DFT results

We ran BEEF-vdW on Dy4Ir7Ge6 (#229) and found that its electronic DOS in a window of about ±0.4 eV centered on the Fermi energy is 1.259 states/eV per atom, its near-EF spin polarization is -69.57 % and its largest local spin magnetic moment μ_spin is 4.603 Bohr magnetons.
We ran r2SCAN on Ba3NiRu2Ir3Sb2As4 (#1) and found that its mean interatomic distance between antimony and its 4 nearest neighbouring atoms is 2.587 angstrom.
When a neutral Mg monovacancy (VMg) (next to 6 La, 6 Mg and 2 Sr) in SrMg6La5 (#12) (periodic cell with 24 atoms) is calculated with r2SCAN, the maximum host-atom displacement is 0.200 angstrom.
We ran HSE06 on a neutral F monovacancy (v_F) (site 2 of 2) in KBaVF6 (#156) (27-atom cell, chemical potentials of the pure elements) (remark: doubtful: it includes the strain energy of another functional's geometry) and found that its defect formation enthalpy ΔHf is 5.6 eV.
We ran r2SCAN on In2GaP2Sb (#8) (remark: doubtful: a label or description may not fit the structure that was computed) and found that its unit cell dimension a is 7.340 angstrom and its unit-cell edge length c is 4.230 angstrom.
When MgCd4O5 (I-4) is calculated with HSE06, the theoretical largest Eg near the Fermi energy is 1.639 eV and the theoretical E_LUMO − E_HOMO is 1.639 eV.
We ran BLYP on a Co2PdNi(100) slab (#119) (5.4 Å slab) (remark: doubtful: it includes the strain energy of another functional's geometry) and found that its surface formation energy is 1.7 J/m2.
When Cs3Ag3P2 (R-3m) is calculated with r2SCAN, the unit cell dimension a is 6.394 angstrom and the unit-cell edge length c is 21.60 angstrom.
When a neutral Ti monovacancy (VTi) (next to 2 Ga, 8 Ti and 2 Zn) in Ti6ZnGa (#123) (periodic cell with 32 atoms) is calculated with r2SCAN, the electronic DOS in a window of about ±0.4 eV centered on the Fermi energy is 1.133 states/eV per atom.
We ran mBEEF on the (10-11) surface of BaCa2Mg2Sn2 (R-3m) (8.7 Å film) and found that its electronic DOS in a window of about ±0.2 eV centered on the Fermi energy is 0.634 states/eV per atom.
In experiments on YScO3 (amorphous), the band gap is 6.0 eV (film). We ran CAM-B3LYP on La substituting for Sc (LaSc) in orthorhombic perovskite yttrium scandate (1/8 substitution) and found that its theoretical largest Eg near the Fermi energy is 9.148 eV and its theoretical E_LUMO − E_HOMO is 9.148 eV.
When Ti substituting for Mo (TiMo) (site 2 of 2) in Zn3Mo2O9 (#11) (1/4 substitution) is calculated with HSE06, the theoretical largest Eg near the Fermi energy is 2.774 eV, the theoretical E_LUMO − E_HOMO is 0.527 eV, the net spin magnetic moment per cell is 2 Bohr magnetons and the largest local spin magnetic moment μ_spin is 0.647 Bohr magnetons.
When a neutral Ga monovacancy (VGa) in cesium tetrabromogallate (#62) (periodic cell with 24 atoms) is calculated with LDA, the theoretical largest Eg near the Fermi energy is 1.225 eV and the theoretical E_LUMO − E_HOMO is 0.324 eV.
We ran HSE06 on an ordered SrSe0.8Te0.2(100) slab (#87) (9.9 Å slab) and found that its theoretical bandgap is 3.0 eV.
We ran HSE06 on Sn substituting for In (next to 4 In, 4 Mg and 4 Y) in Mg2YIn3 (C2/m) (1 in 18) and found that its substitution energy E_sub is -0.2 eV.
When a Pb3SeTe2(001) slab (#71) (13.4 Å slab) is calculated with MGGAC, the IP is 5.0 eV.